Computed values

a (100)-oriented Pb<sub>4</sub>SnS<sub>5</sub> surface in I4/m, no. 87 (4.6 Å film) was studied in LDA, where its EA equals 4.33 eV.

Within r2SCAN, the (10-10) surface of CrRu2 in P63/mmc (7.1 Å film) (remark: doubtful) is found to have a total magnetic moment per atom of 0.25 μB per atom.

Within PBEsol, Rb<sub>2</sub>MgZn<sub>2</sub>Se<sub>4</sub> in C2/m, no. 12 is found to have a calculated maximum gap around the Fermi energy of 1.953 eV and a calculated energy gap between occupied and unoccupied states of 1.953 eV.

A (110) film of ThIrBi (about 7 Å thick, with La for the outermost Th) was studied in HSE06 (remark: doubtful: this k-mesh is coarse for a metal), where its E<sub>vac</sub> − E<sub>F</sub> equals 3.30 eV.